DFT results

[GGA-PBEsol] Ge2HfN4 (space group R3m), neutral hafnium monovacancy (6-fold site), supercell size: 28 atoms: total magnetization of the cell = 4 μ_B, largest atomic spin magnetic moment = 0.222 μ_B
[GGA-PBEsol] (10-10)-oriented hexagonal cadmium telluride surface, 11.9 Å thin film: average nearest-neighbour interatomic distance = 2.768 Å, slab thickness between the outermost nuclei = 9.828 Å, minimum interatomic distance = 2.703 Å
[DFT-LDA] Ge2S5SbSc (space group P3m1), free-standing 2D crystal, 2 ML (remark: doubtful): vacuum work function = 6.53 eV
[GGA-PBEsol] TaN (tantalum mononitride) (space group P6_3/mmc), (10-10) surface plane, 7.7 Å thin film: surface energy = 2.49 J/m²
[GGA-PBE] CuAu-ordered copper indium diselenide, neutral interstitial selenium, 32-atom cell, μi = μi(pure element) (remark: doubtful: it includes the strain energy of another functional's geometry): energy of formation = 2.29 eV
[GGA-PBEsol] AsGeSe, indium substituting for germanium (site 2 of 2) in a sheet, 1-in-8 replacement: E_vac − E_CBM = 5.54 eV
[GGA-PBEsol] AlAs3BIn (space group Imm2), neutral aluminum-on-indium antisite, supercell size: 30 atoms: average outward displacement of the defect's nearest neighbors = -0.131 Å, maximum host-atom displacement = 0.158 Å
[PBE+D3(BJ)] wurtzite ZnO (space group P63mc), (10-10) surface, 11.4 Å film (remark: doubtful: it includes the strain energy of another functional's geometry): surface energy = 1.12 J/m²
[GGA-PBE] ordered Ga0.5Al0.5 (space group R-3m): electronic density of states near the Fermi level (within about 0.4 eV) = 0.389 states/eV per atom
[BLYP] bcc indium, substitutional zinc, 1-in-32 replacement (remark: doubtful: it includes the strain energy of another functional's geometry): substitutional energy = 0.25 eV
[DFT-LDA] BiNbSeTe3 (space group Pmn2_1): volume per atom = 29.1 Å^3/atom
[PBE+D3(BJ)] ordered PtS0.5Se0.5Te (space group Pm): electronic density of states near the Fermi level (within about 0.4 eV) = 0.302 states/eV per atom, modulus of rigidity (Hill average) = 43.37 GPa, Hill-averaged Young's modulus = 109.3 GPa, νH = 0.260
[GGA-PBE] SrAg2 (space group Imma), (110) surface, 8.2 Å film: surface energy = 0.69 J/m²
[GGA-PBE] (010)-oriented orthorhombic nickel germanide surface (space group Pnma), 3.5 Å thin film: vacuum work function = 4.85 eV
[GGA-PBEsol] ordered W0.5Mo0.5Se2 (space group P-6m2), antimony substituting for selenium (next to 3 Mo), 1-in-16 replacement (remark: doubtful): total magnetization of the cell = 0.191 μ_B, largest atomic spin magnetic moment = 0.037 μ_B
[GGA-PBEsol] C3GePb4 (space group P-4m2) (remark: doubtful: the average over energy may be far from the value at the Fermi level itself, and can even change the other way): electronic density of states near the Fermi level (within about 0.4 eV) = 0.227 states/eV per atom
[GGA-PBE] (10-10)-oriented zeta′-Ag2Ga surface, 13.6 Å thin film (remark: doubtful): electronic density of states near the Fermi level (within about 0.2 eV) = 0.349 states/eV per atom
[WC] ordered Al0.25In0.75P (space group P-43m): formation enthalpy = -0.29 eV atom⁻¹
[MACE-MPA-0 (machine-learned potential)] FeSb2Sc6 (space group P-62m): formation enthalpy = -0.58 eV atom⁻¹
[HSE06 hybrid DFT] O8ScTa2Y (space group P2), fluorine substituting for oxygen (next to 2 Ta and 1 Y), 12.5% F substitution: theoretical max. energy gap near EF = 3.622 eV, theoretical occupied-unoccupied gap = 1.000 eV, total magnetization of the cell = 1 μ_B, largest atomic spin magnetic moment = 0.332 μ_B
[revPBE] NbW2CN2 (space group C2), neutral N interstitial, 24-atom cell, from the pure elements (remark: doubtful: it includes the strain energy of another functional's geometry): energy of formation = 5.34 eV
[GGA-PBE] ordered Mg0.5Zn0.5O (space group P3m1), neutral magnesium-on-zinc antisite, 36-atom cell, μi = μi(pure element) (remark: doubtful: it includes the strain energy of another functional's geometry): energy of formation = -2.22 eV
[DFT-LDA] ordered GeS0.5Se0.5, antimony substituting for sulfur (site 1 of 2) in a sheet, 12.5% Sb substitution: vacuum work function = 4.56 eV
[GGA-PBEsol] Au2Ga2In, film with its surfaces parallel to the (0001) planes, ~13 Å thick, indexed on the ordered crystal's axes, outermost Ga replaced by Sn: vacuum work function = 4.15 eV
[AM05] NbO4Ti, film with its surfaces parallel to the (100) planes, t_film ≈ 10 Å, surface ∥ parent {110}_tet, Se replacing the outermost O: vacuum work function = 5.15 eV
[GGA-PBE] WC-type NbN (space group P-6m2), (11-20) surface, 8.9 Å film: vacuum work function = 4.08 eV; vs experimental value: NbN (phase not stated): work function 3.92 eV
[r2SCAN meta-GGA] CuO (copper(II) oxide) (space group P4_2/mmc): electronic density of states near the Fermi level (within about 0.2 eV) = 0.547 states/eV per atom, mean Fermi velocity ⟨vF⟩ = 3.005 10⁵ m/s
[r2SCAN meta-GGA] zinc-blende Sn0.5Ge0.5 (remark: doubtful): electronic density of states near the Fermi level (within about 0.2 eV) = 0.026 states/eV per atom
[GGA-PBE] Cs2SnClI5 (space group I4mm) (remark: doubtful: the gap is so narrow that the bands may be inverted): mh* (harmonic average over directions) = 0.980 m_e
[WC] ordered KAg4Te1.5Se1.5 (space group Pmm2), barium substituting for potassium (19-fold site), 1-in-4 replacement: electronic density of states near the Fermi level (within about 0.4 eV) = 0.290 states/eV per atom
[r2SCAN meta-GGA] ordered Zn0.5Hg0.5S0.5Te0.5 (space group Pmm2), antimony substituting for tellurium, 1-in-8 replacement (remark: doubtful: the moment doesn't fit the electron count, so bands are partly filled on this k-mesh): theoretical occupied-unoccupied gap = 0.000 eV
[PBE+D4] SrCd2As2 (space group P-3m1), neutral Cd vacancy, under +1.2% of biaxial strain in the (0001) plane (on the ordered crystal's own axes), 30-atom cell (remark: doubtful: the moment doesn't fit the electron count, so bands are partly filled on this k-mesh): total magnetization of the cell = 0.546 μ_B, largest atomic spin magnetic moment = 0.108 μ_B